When Cu₂CdSiTe₄(001) with a ZnGa₂Te₄(001) overlayer, lattice match 2 is calculated with r2SCAN+rVV10, the separation work is 0.940 J m-2, the shortest interfacial contact distance is 2.55 Å and the interface dipole Δ is 0.796 eV.
We ran r2SCAN+rVV10 on hexagonal BN(0001) with a Ga₂AsP(100) [zincblende (110)] overlayer and found that its separation work is 0.267 J m-2, its shortest interfacial contact distance is 3.40 Å and its interface dipole Δ is 0.195 eV.
We ran r2SCAN+rVV10 on Mg(0001) with a Pr(0001) overlayer and found that its separation work is 1.65 J m-2, its shortest interfacial contact distance is 3.17 Å and its Φ(Pr) − Φ(Mg) is -0.512 eV.
When Pm-3m VIr3(111) on Fm-3m ScB12(111) is calculated with r2SCAN+rVV10, the separation work is 6.11 J m-2, the shortest interfacial contact distance is 2.22 Å and the Φ(VIr₃) − Φ(ScB₁₂) is -0.503 eV.
We ran r2SCAN+rVV10 on hexagonal ZnS(101̄0) [4H polytype] with a Cu₂CdSiS₄(010) overlayer and found that its separation work is 0.551 J m-2, its shortest interfacial contact distance is 2.29 Å and its interface dipole Δ is -0.314 eV.
We ran r2SCAN+rVV10 on Pm-3m SrTiO3(100) on C2/m Lu2Si2O7(110) and found that its separation work is 1.49 J m-2, its shortest interfacial contact distance is 2.05 Å and its interface dipole Δ is 0.0649 eV.
When RbAu(110) with a Lu(101̄0) overlayer is calculated with r2SCAN+rVV10 (remark: this method failed a lab check: work of separation), the separation work is 1.63 J m-2.
When TiN(100) with a Mo₂B(211) overlayer is calculated with r2SCAN+rVV10, the separation work is 2.65 J m-2, the shortest interfacial contact distance is 1.51 Å and the Φ(Mo₂B) − Φ(TiN) is 1.86 eV.
We ran r2SCAN+rVV10 on Pm-3m HoTl(111) on R-3 Te4O9(0001) (remark: this method failed a lab check: work of separation) and found that its separation work is 2.98 J m-2.
We ran r2SCAN+rVV10 on Nb₂AlC(0001) with a NbIr₃(111) overlayer and found that its separation work is 5.78 J m-2, its shortest interfacial contact distance is 2.54 Å and its Φ(NbIr₃) − Φ(Nb₂AlC) is 0.596 eV.
We ran r2SCAN+rVV10 on Rb₂Se(111) with a CuAlSe₂(103) overlayer, lattice match 2 and found that its separation work is 0.399 J m-2, its shortest interfacial contact distance is 2.20 Å and its interface dipole Δ is 1.37 eV.
When CaSe(100) with a BaSe(100) overlayer is calculated with r2SCAN+rVV10, the separation work is 0.375 J m-2, the shortest interfacial contact distance is 3.33 Å and the interface dipole Δ is -0.398 eV.
When rhombohedral Al₂O₃(0001) with a SrCl₂(111) overlayer is calculated with r2SCAN+rVV10, the separation work is 0.765 J m-2, the shortest interfacial contact distance is 2.33 Å and the interface dipole Δ is -0.557 eV.
We ran r2SCAN+rVV10 on Ge(110) with an InN(112̄0) overlayer, lattice match 3 and found that its separation work is 1.64 J m-2, its shortest interfacial contact distance is 1.94 Å and its interface dipole Δ is -0.105 eV.
When CuGaSe₂(103) with a MgMoN₂(0001) overlayer is calculated with r2SCAN+rVV10, the separation work is 1.80 J m-2, the shortest interfacial contact distance is 1.91 Å and the interface dipole Δ is -2.22 eV.
We ran r2SCAN+rVV10 on AcCl₃(112̄0) with a PbSe(100) overlayer, lattice match 2 and found that its separation work is 0.192 J m-2, its shortest interfacial contact distance is 3.38 Å and its interface dipole Δ is -0.00757 eV.
When Im-3m V(110) on I4/m Nb5Se4(110) is calculated with r2SCAN+rVV10, the separation work is 2.74 J m-2, the shortest interfacial contact distance is 2.52 Å and the Φ(V) − Φ(Nb₅Se₄) is 1.36 eV.
We ran r2SCAN+rVV10 on InP(111)A with an Ag₂BaSnSe₄(010) overlayer, lattice match 2 and found that its separation work is 0.847 J m-2, its shortest interfacial contact distance is 2.32 Å and its interface dipole Δ is 0.323 eV.
We ran r2SCAN+rVV10 on monoclinic Ga₂O₃(100) with an AlInN₂(010) [wurtzite (10-10)] overlayer and found that its separation work is 1.58 J m-2, its shortest interfacial contact distance is 1.97 Å and its interface dipole Δ is -0.264 eV.
When Cu₂O(111) with a CaH₂(001) overlayer is calculated with r2SCAN+rVV10, the separation work is 1.78 J m-2, the shortest interfacial contact distance is 1.56 Å and the interface dipole Δ is -1.41 eV.
We ran r2SCAN+rVV10 on TiC(100) with a ZrSiSe(001) overlayer and found that its separation work is 0.477 J m-2, its shortest interfacial contact distance is 2.94 Å and its Φ(ZrSiSe) − Φ(TiC) is 0.268 eV.
When TiC(100) with a Re(101̄0) overlayer is calculated with r2SCAN+rVV10, the separation work is 3.98 J m-2, the shortest interfacial contact distance is 2.08 Å and the Φ(Re) − Φ(TiC) is 0.222 eV.
When hexagonal BN(0001) with a PbS(100) overlayer is calculated with r2SCAN+rVV10, the separation work is 0.361 J m-2, the shortest interfacial contact distance is 3.47 Å and the interface dipole Δ is 0.267 eV.
We ran r2SCAN+rVV10 on Cs₂GeF₆(111) with a ZnO(101̄0) overlayer and found that its separation work is 0.581 J m-2, its shortest interfacial contact distance is 2.35 Å and its interface dipole Δ is 2.04 eV.